First-principles data

Compound  Space group  Functional  Remark  net spin moment [μ_B/atom]  measured
gamma AlTi  -  optB88-vdW  -  0.00  -
sursassite (Al$_3$H$_3$Mn$_2$O$_{14}$Si$_3$)  -  optB88-vdW  in its own antiferromagnetic order  0.00  -
Pr-Ni compound PrNi$_5$  P6/mmm  PBE+D3  4f moments left out  0.24  -
cerium boride CeB$_6$  Pm$\bar{3}$m  AM05  -  0.09  -
K6Yb3P5S20  C2/c  RPBE  -  0.09  -
Sr2CuO2Br2  I4/mmm  r²SCANh  in its own antiferromagnetic order  0.00  -
pyrite-type MnSe$_2$  Pa$\bar{3}$  r²SCAN+rVV10  in its own antiferromagnetic order  0.00  MnSe2 (P-3m1): saturation moment per atom 1.3 μB (monolayer, film, approximate, MBE-grown on GaSe-seeded GaAs)
CaCu5-type LaNi$_5$  -  r²SCAN+rVV10  -  0.29  -